Computed values

[PBEsol, harmonic] BaAuP (P6_3/mmc): lowest non-acoustic phonon frequency at Γ using the PBEsol functional (negative values denote imaginary modes) = 57 1/cm, PBEsol wavenumber of the highest mode at q = 0 with no LO-TO correction = 213 1/cm, PBEsol frequency of the softest cell-doubling mode (negative values denote imaginary modes) = 35 1/cm, largest imaginary phonon frequency from PBEsol (shown as negative, 0 if none) = 0 1/cm, ω_max (PBEsol phonons) = 290 1/cm, average phonon frequency (PBEsol) = 125 1/cm
[PBEsol, harmonic] Nb3V2Si3 (P6_3/mcm): lowest non-acoustic phonon frequency at Γ using the PBEsol functional (negative values denote imaginary modes) = 13 1/cm, PBEsol wavenumber of the highest mode at q = 0 with no LO-TO correction = 416 1/cm, PBEsol frequency of the softest cell-doubling mode (negative values denote imaginary modes) = -37 1/cm, largest imaginary phonon frequency from PBEsol (shown as negative, 0 if none) = -37 1/cm, ω_max (PBEsol phonons) = 424 1/cm
[PBEsol, harmonic] BaLuPt (P4/nmm): lowest non-acoustic phonon frequency at Γ using the PBEsol functional (negative values denote imaginary modes) = 27 1/cm, PBEsol wavenumber of the highest mode at q = 0 with no LO-TO correction = 136 1/cm, PBEsol frequency of the softest cell-doubling mode (negative values denote imaginary modes) = -10 1/cm, largest imaginary phonon frequency from PBEsol (shown as negative, 0 if none) = -10 1/cm, ω_max (PBEsol phonons) = 145 1/cm
[PBEsol, harmonic] Cs2Cd2O3 (C2/m): lowest non-acoustic phonon frequency at Γ using the PBEsol functional (negative values denote imaginary modes) = 43 1/cm, PBEsol wavenumber of the highest mode at q = 0 with no LO-TO correction = 551 1/cm, PBEsol frequency of the softest cell-doubling mode (negative values denote imaginary modes) = -17 1/cm, largest imaginary phonon frequency from PBEsol (shown as negative, 0 if none) = -17 1/cm, ω_max (PBEsol phonons) = 581 1/cm